Computed values

r2SCAN+rVV10 predicts that Cs₇Cd₃Br₁₃ in I4/mcm, No. 140 has a calculated lowest direct bandgap of 3.63 eV.